Calculations on Be5MgN4 (P2/m) with HSE06 yield a calculated VBM–CBM gap of 4.6 eV.
Calculations on BiHfMoS6Ta (P63/m) with PBEsol yield a volume of 20 A^3/atom.
With r2SCAN, we obtain for Co4Mn3Sb4Sc (P-43m) a K0 of 92 GPa.
With r2SCAN+rVV10, we obtain for P2Se3 (P21/c) a K0 of 19 GPa.
Calculations on a (110) slab of GeHg2Se4 (Pc) with r2SCAN+rVV10 yield a surface formation energy of 0.4 J/m².
Calculations on LaY3Rh3PtSbTe3 (R3m) with Boltzmann equation in r2SCAN+rVV10 yield a relative coherence contribution to the lattice thermal conductivity at 300 K (BTE, r2SCAN) of 4.31 %, a κph anisotropy ratio (max/min, 300 K, r2SCAN-BTE) of 1.86, a smallest eigenvalue of the κL tensor at 300 K (r2SCAN-BTE) of 1.95 W/m·K, a r2SCAN Boltzmann-equation mean phonon linewidth relative to frequency at 300 K of 0.99 % and a direction-averaged lattice contribution to the thermal conductivity at 300 K from Boltzmann transport theory at the r2SCAN level of 3.07 W/m·K.
With AMSET without the carriers' screening of phonons (r2SCAN's bands fitted to HSE06's, without spin-orbit coupling), we obtain for 2H-Te2W (temperature: 900, bands: hse06, carriers: electrons, doping: 19) a Seebeck coefficient calculated with AMSET at 900 K and an electron concentration of 10¹⁹ cm⁻³ of -525 μV/K, a maximum n-type power factor at 900 K (AMSET) of 136.8 μW/(cm K²), an AMSET power factor at 900 K and optimal electron doping along the most favourable axis of 159.3 μW/(cm K²), an n-type power factor anisotropy at 900 K (AMSET, best-axis peak over worst-axis value at the same doping) of 1.7 and a ZT at optimal n-type doping (T = 900 K, assumed κL) of 4.52.
With r2SCAN+rVV10, we obtain for the (4-10) surface of CsMoOBr3F2 (P-1) (remark: perhaps lowered by a distortion) a surface formation energy of 0.1 J/m².
With HSE06 with spin-orbit coupling where it matters, at 300 K, we obtain for Ge3InTe (P63mc) a density of states effective mass of holes calculated with the HSE06 hybrid functional of 0.51 m₀ and a m*_DOS,e (HSE06) of 0.13 m₀.
Calculations on GeO4Ti (Cmmm) (temperature: 300) with Boltzmann equation in the hybrid HSE06 yield an average lattice thermal conductivity at 300 K (HSE06) of 18.8 W/m·K, a min. principal κL (300 K, BTE, HSE06) of 13.41 W/m·K, a highest-to-lowest directional ratio of lattice thermal conductivity κl at 300 K obtained by solving the BTE with HSE06 of 2.03, an average phonon linewidth-to-frequency ratio at 300 K from the Boltzmann transport equation with HSE06 of 2.43 % and a wave-like tunneling fraction of κL at 300 K from the Boltzmann transport equation with HSE06 of 2.62 %.
With r2SCAN, we obtain for La2S2Si2Sr (R-3m) (spin-orbit: if heavy) a phonon-limited resistivity along the most conductive direction at 300 K of 23.05 μΩ·cm, an electrical resistivity anisotropy ratio (max/min) of 63.34, an electrical resistivity due to phonon scattering at 77 K in the Ziman approximation, using r2SCAN with any correction for spin-orbit interaction of 3.93 μΩ·cm, a temperature coefficient of the phonon-limited resistivity at 300 K (r2SCAN, with any spin-orbit correction) of 0.397 % per K, an electron Drude lifetime τD at T = 300 K from r2SCAN, with spin–orbit correction if any of 9.9 fs and a r2SCAN plasma energy including any spin-orbit correction of 3.79 eV.
With r2SCAN, we obtain for ZnGa2SnP4 (P-42m) a net magnetic moment μ of 0.0 μ_B/atom.